According to r²SCAN + transition-state theory with r²SCAN vibrations, ZrSi (zirconium monosilicide) (space group Cmcm, #63) (Si-rich by 0.2 at.%) (remark: this method missed its lab check on diffusion in compounds; a lower path may exist) has a local Arrhenius slope −k_B ∂ln D/∂(1/T) at 300 °C for net-transport, non-tracer D of Si along c of 3.15 eV, a log10 D_Si (cm²/s) at 100 °C, ∥ c, net transport, not tracer of -48.5, a log10 D_Si (cm²/s) at 300 °C, ∥ c, net transport, not tracer of -33.7, a log10 D_Si (cm²/s) at 400 °C, ∥ c, net transport, not tracer of -29.5, a D_0,c(Si), net-transport diffusivity, not tracer of 1e-06 cm²/s and an activation volume ΔV* of the net-transport diffusion coefficient of Si along c (not the tracer coefficient) of 1.04 atomic volumes.

At the DFT (r2SCAN) level, an N dangling bond (backed by two Si and one Ga) near the interface of Si3N4 on the polar faces of GaN (1.1 Å into the amorphous Si3N4 from interface 1, the Ga face, (0001), of GaN against Si3N4, total charge +1, reaction: N-H + H on an anion → bare N + H2) (remark: one path at one site in one model; only H's modes are counted; not checked against measurements) shows a ZPE correction to E_a,fwd with ordinary hydrogen (protium) of -0.183 eV, a zero-point energy contribution to the forward reaction barrier for deuterium of -0.130 eV, a zero-point contribution to the barrier of the back reaction with hydrogen of -0.039 eV, a zero-point contribution to the barrier of the back reaction with deuterium of -0.028 eV, a ZPE correction to ΔE_rxn with ordinary hydrogen (protium) of -0.144 eV and a difference in zero-point energy between products and reactants, with deuterium of -0.102 eV.

According to hybrid DFT (HSE06), P on Al's site in wurtzite AlN (space group P63mc) (charge +1, spin 1/2, about Cs symmetry, nucleus: Al with 4 N at 1.88 to 1.90 Å, 5.18 Å from the atom with the most spin, mean of 2 alike) (remark: this charge is never the stable one; the isotropic part lacks core polarization) has a smallest-magnitude principal value of the ²⁷Al hyperfine tensor of 12.0 MHz, an aluminum-27 A-tensor principal value ranked second by magnitude of 12.0 MHz and a ²⁷Al principal hyperfine constant A_ii (largest in magnitude) of 13.7 MHz.

At the DFT (r2SCAN) level, a free-standing 0.47 nm thick (110) film of Nb (niobium metal) (space group Im-3m, #229) (2-layer slab at 300 K, current in the [001] direction) (remark: not checked against measurements) shows a ballistic conductance per unit width at E − E_F = -0.2 eV of 12.4 G₀/nm, a ballistic conductance per unit width at E − E_F = -0.1 eV of 12.8 G₀/nm, a ballistic conductance per unit width at E − E_F = +0.1 eV of 11.7 G₀/nm and a ballistic conductance per unit width at E − E_F = +0.2 eV of 11.1 G₀/nm.

According to PBE0-D3(BJ)//ωB97X-D3(BJ), dissociative ionization of gas-phase ReO2Cl2 by electron impact to give ReOCl2⁺ + O + 2e⁻ (remark: not checked against measurements; a ground state's spin is unsure) has a 0 K thermochemical threshold energy of 14.58 eV.

According to DFT (r2SCAN), GaN (space group P63mc) (wurtzite structure, in compression along [2-1-10], other stresses relaxed) (remark: past the peak, where the crystal may have given way; past the first instability in r2SCAN) has a separation of the gallium–nitrogen neighbours most extended by the load at 28% applied compressive strain of 1.922 Å.

At the r²SCAN + Boltzmann transport with a constant mean free path level, Pd3Te2 (space group Cmcm, #63) (relaxed using the r2SCAN functional, a the shortest axis and b the longest) (remark: not checked against measurements) shows a three-axis average of the transverse orbital MR at a field-mean free path product of 100 T nm of 2.8 %, a three-axis average of the transverse orbital MR at a field-mean free path product of 1000 T nm of 64 %, a three-axis-averaged longitudinal orbital magnetoresistance at Bλ = 100 T·nm of 1.6 % and a three-axis-averaged longitudinal orbital magnetoresistance at Bλ = 1000 T·nm of 26 %.

At the HSE06 (partly with r²SCAN force constants) + T-matrix and Boltzmann transport level, Y on C's site in C (space group Fd-3m) (charge -1, no free-carrier scattering, 1e20 defects/cm³) (remark: the same calculation in r2SCAN missed its lab check on dopants that give free carriers; from a small supercell, whose images affect the defect strongly) shows a lattice thermal conductivity at room temperature with defect scattering from the mass difference only of 614 W/(m K) and a κ_L (300 K, defect IFC perturbation only) of 530 W/(m K).

According to hybrid DFT (HSE06), the Sn_Ga–O_i pair in InGaZnO4 (IGZO) (space group P2/m, #10) (Ga and Zn ordered in rows, charge 0, spin 1/2, about C1 symmetry, nucleus: Sn with 6 O at 2.00 to 2.21 Å, part of the defect, 3.9 Å from the atom with the most spin) (remark: this charge is never the stable one) has a site spin magnetisation (Voronoi-cell integration) of 0.001 electrons, a s-orbital spin population in the atom's PAW sphere of -0.003 electrons, a d-orbital spin population in the atom's PAW sphere of 0.004 electrons and a f-electron spin density integrated over the atomic PAW sphere of 0.001 electrons.

At the transition-state theory with Eckart tunneling on ωB97M-V//ωB97X-D3(BJ) level, the gas-phase reaction Si(OCH3)3(CH2CH2CH3) + Si(OH)(NH2)3 → Si(NH2)3(OSi(OCH3)2(CH2CH2CH3)) + CH3OH (second reactant: a molecular model of a silanol on nitride; surface modeled: silicon nitride) (remark: not checked against measurements) shows a log₁₀ of the rate coefficient in cm³ molecule⁻¹ s⁻¹ at 100 °C in the high-pressure limit of -27.7, a log₁₀ of the rate coefficient in cm³ molecule⁻¹ s⁻¹ at 200 °C in the high-pressure limit of -25.6, a log₁₀ of the rate coefficient in cm³ molecule⁻¹ s⁻¹ at 300 °C in the high-pressure limit of -24.2 and a log₁₀ of the rate coefficient in cm³ molecule⁻¹ s⁻¹ at 400 °C in the high-pressure limit of -23.1.

According to PBEsol on r²SCAN geometries, Ni on Ag's site at the coherent twin boundary on (111) in Ag (elemental silver) (space group Fm-3m, #225) (remark: not checked against measurements) has a ΔE_seg (site adjacent to the fault plane, nearest position, negative = segregation favored) of 0.026 eV and a segregation energy at the lowest-energy site near the fault (negative = bound) of 0.014 eV.

At the DFT (r2SCAN) level, boron-doped wurtzite AlN (16.7% of cation sites) (zero stress, one Al40B8N48 SQS supercell, coherent switching path through the planar layered-hexagonal structure) (remark: the same calculation in r2SCAN+rVV10 missed its lab check; real films switch at far lower fields) shows an intrinsic coercive field from the maximum slope of the switching path, forward of 33.4 MV/cm and an E_c (intrinsic, max. path slope, backward) of 30.6 MV/cm.

According to RPBE//r²SCAN+rVV10, the reaction Al* + 3 F* + 2 SiCl4(g) → Al vacancy + AlFCl2(g) + 2 SiFCl3(g) at a top Al atom (originally bonded to 5 F) on α-AlF3(01-12) at its fivefold-coordinated site (periodic surface cell, 1.92 nm² in area) (remark: r2SCAN+rVV10 missed its lab check on which materials etch) has an overall energy of reaction per atom etched of 2.72 eV.

At the DFT (r2SCAN) level, an extra N atom in amorphous W2N (in one cell, at the most stable site, with nearby atoms W 2.02, W 2.08, W 2.09, W 2.09 Å away) (remark: a learned potential made the glass) shows a N Bader charge of -1.42 e, an approximate volume change per added N atom of 1.5 Å^3 and a greatest distance moved by a host atom (one of the nitrogen atoms) of 1.36 Å.

At the DFT (r2SCAN) level, wurtzite AlN with Zn on 8.33% of the cation sites and Si on 8.33% of the cation sites ((0001) film at 0% biaxial strain, one quasi-random Al40Zn4Si4N48 cell, single domain) (remark: not checked against measurements) shows a C11 of 395 GPa, a C12 of 136 GPa, a C13 of 105 GPa, a C33 of 379 GPa and a C44 of 117 GPa.

According to PBE0-D3(BJ)//ωB97X-D3(BJ), the gas-phase dissociative ionization e⁻ + GeMe(OH)3 → Ge(OH)3 + CH3⁺ + 2 e⁻ (remark: not checked against measurements) has a 0 K thermochemical threshold energy of 13.37 eV.